Computed values

Task: estimate the rev-vdW-DF2 result for the band of the rock of CH3 bonded to Si (mixed with the antisymmetric Si-C stretch of CH3 bonded to Si; motion of the slab's own bonds; the 3rd highest in wavenumber of 3 such; 2 modes per cell) at the reacting site before the step O-SiMe3* + SiH2(NEt2)2 → O-SiH2(NEt2)* + SiMe3(NEt2) (earlier: SiMe3(NMe2) binds at O-H and loses NMe2 as HNMe2) on alpha-cristobalite SiO₂ (101) surface carrying 4.9 × 10¹⁴ single silanols/cm² (lateral cell size 1.6 nm²) (remark: not checked against measurements; less sure, as it couples to atoms that were held).
Answer: surface-normal component of the infrared intensity per cell 0.2 km/mol